* Ru4IrNi2 (space group P3m1): SevenNet-0 (machine-learned potential) bulk modulus 253 GPa
* Sc6C2Bi3 (space group I4/mmm): PET-OMat-S (machine-learned potential) bulk modulus 70 GPa
* CaPt3PdB (space group P6/mmm): DFT-PBEsol bulk modulus 173 GPa
* Li4V4Os4SnPb3 (space group P-43m): SOGGA bulk modulus 170 GPa
* Sc3Te2Se2 (space group C2/m): MACE-MPA-0 (machine-learned potential) bulk modulus 46 GPa
* Sr4PSbICl (space group P2/m): PET-MAD-S 1.6 (machine-learned potential) bulk modulus 28 GPa
* Hf3RuCu2 (space group P4/mmm): DFT-PBEsol bulk modulus 162 GPa
* Ca2CdBi2 (space group Cmc21): MACE-MPA-0 (machine-learned potential) bulk modulus 34 GPa
* LiCu2TaS4 (space group P-42m): DFT-r2SCAN bulk modulus 25 GPa
* Sr2CdO3 (space group Immm): DFT-PBEsol bulk modulus 90 GPa
* CoIrSb2P2 (space group Pc): PET-OMat-S+D3(BJ) (machine-learned potential) bulk modulus 148 GPa
* In2Ga4PSb5 (space group P3m1): DFT-PBEsol bulk modulus 49 GPa
* BaPdAg2Ga4 (space group R-3m): DFT-PBEsol bulk modulus 66 GPa
* MgIn2S2Te2 (space group C2): PET-OMat-S (machine-learned potential) bulk modulus 20 GPa
* Ca2LaAu2 (space group P4/mbm): DFT-PBEsol bulk modulus 51 GPa
* TaMoS4 (space group Pmma): r2SCAN+D3(BJ) bulk modulus 57 GPa
* Y4InSe3 (space group I4/mmm): DFT-r2SCAN bulk modulus 71 GPa
* MgBeSi2AsP3 (space group P1): DFT-r2SCAN bulk modulus 85 GPa
* TiV4Pt5 (space group P4/mmm): MACE-MPA-0 (machine-learned potential) bulk modulus 234 GPa
* PdRh4Pt3Ag4 (space group Cm): DFT-PBEsol bulk modulus 210 GPa
* WIr5Al4 (space group P4/mmm): DFT-PBEsol bulk modulus 266 GPa
* Y16Sc3Al5O36 (space group P1): MACE-MPA-0+D3(BJ) (machine-learned potential) bulk modulus 118 GPa
* Au5BiS4 (space group P-1): DFT-PBEsol bulk modulus 31 GPa
* Al2SeS2 (space group Cc): PET-MAD-S 1.6 (machine-learned potential) bulk modulus 35 GPa